{"formula": "AgCu5Sc6", "sg": "Cmmm, #65", "xc": "r2SCAN meta-GGA", "reflectance dip wavelength [nm]": 480, "minimum reflectance of the dip [%]": 28}